First-principles data

| Compound | Space group | Theory | Result |
|---|---|---|---|
| Li3Y3TiTe8 | R-3m | r2SCAN+rVV10 | nearest-neighbour bond length d(Ti–Te) 2.85 Å; nearest-neighbour bond length d(Li–Te) 2.98 Å; nearest-neighbour bond length d(Y–Te) 3.05 Å |
| C7H7MgNO6 | C2/c | r2SCAN+rVV10 shifted to the HSE06 gap | refractive index extrapolated to infinite wavelength 1.71; ε∞ 2.94; refractive index n (λ = 589 nm) 1.75; long-wavelength birefringence 0.330; double refraction for 589 nm light 0.361; Vd 28 |
| LiSc3I8 | R-3m | r2SCAN+rVV10 | magnetization M 0.17 Bohr magnetons per atom |
| Cs2NaIrF6 | Fm-3m | r2SCAN | calculated E_gap 2.84 eV |
| Sc6VBi2 | P-62m | r2SCAN | interband imaginary permittivity ε″ at 3 eV 12; interband imaginary permittivity ε″ at 5 eV 8.9 |
| double perovskite Ca2MgIrO6 | - | r2SCAN | mean atomic volume 11.5 Å3/atom |
| Sr3GeO | Imma | r2SCAN+rVV10 | electron effective mass mn* (density of states) 0.32 m0; effective density of states in the conduction band at 300 K 4.5e+18 cm⁻³; energy difference between the first and second conduction bands 0.00 eV; mh 0.19 m0; hole density-of-states effective mass 0.23 m0; valence band effective density of states Nv at 300 K 2.7e+18 cm⁻³ |
| Sr2In3Ge | Cm | r2SCAN | C46 -3.7 GPa |
| Tl3Ca2TaS6 | C2/m | r2SCAN+rVV10 | mean atomic volume 24.3 Å3/atom |
| ordered Hf0.25Zr0.75 | Pmmn | r2SCAN | L* value 83; CIELAB a* -2; CIELAB b* (+ yellow, − blue) 1; chroma C* 3 |
| MgC2 | P42/mnm | r2SCAN | mh* (ab plane) 1.8 m0; hole effective mass along [001] 1.2 m0 |
| Hf2Fe3Sn | P63/mmc | r2SCAN | C11 249 GPa; C12 47.1 GPa; C13 87.8 GPa; C33 259 GPa; C44 52.1 GPa |